First-principles data

| Compound | System | Method | Remark | Result |
|---|---|---|---|---|
| TiN(001)/m-HfO2(010)/TiN(001) (+3.7 O/nm²) | Al on Hf's site (3.3 Å into the monoclinic HfO2(010) from the electrode's outer plane; nearest its centre are Al at 0.0 Å, O at 1.8 Å and O at 1.8 Å) in a stack | PBEsol on r2SCAN geometries | atoms' shifts narrowly missed their lab check; one small model of the interface | initial-state Ti 2p binding energy shift due to the defect, for a single atom 3.5 Å from the defect centre 0.19 eV; initial-state Hf 4f binding energy shift due to the defect, for a single atom 3.6 Å from the defect centre 0.08 eV; initial-state O 1s binding energy shift due to the defect, for a single atom 3.6 Å from the defect centre 0.06 eV; initial-state N 1s binding energy shift due to the defect, for a single atom 3.6 Å from the defect centre -0.14 eV |
| orthorhombic Hf0.5Zr0.5O2 between TiN(111) electrodes with 5.6 more O per nm² | Al on N's site (in the electrode's outer plane that the polarization points towards; nearest its centre are Al at 0.0 Å, O at 1.9 Å and N at 1.9 Å) in a stack | PBEsol on r2SCAN geometries | atoms' shifts narrowly missed their lab check; one small model of the interface; the oxide has a head-to-head domain wall; includes a wider rearrangement of the stack; atoms move off their sites | defect-induced initial-state Ti 2p binding-energy shift for one atom 2.8 Å from the defect center (higher-valued of 2 site types at that distance) -0.24 eV; defect-induced chemical shift of the titanium 2p binding energy (initial state, one atom, lower-valued of 2 environments at 2.9 Å from the defect centre) -0.14 eV; defect-induced initial-state Ti 2p binding-energy shift for one atom 2.9 Å from the defect center (higher-valued of 2 site types at that distance) 0.08 eV; defect-induced chemical shift of the titanium 2p binding energy (initial state, one atom, lower-valued of 2 environments at 3.0 Å from the defect centre) -0.32 eV; defect-induced initial-state Ti 2p binding-energy shift for one atom 3.0 Å from the defect center (higher-valued of 2 site types at that distance) -0.09 eV; defect-induced Ti 2p core-level binding energy shift (initial-state approximation, single atom at 3.1 Å from the defect centre, 3rd highest in value of 3 groups there) -0.54 eV |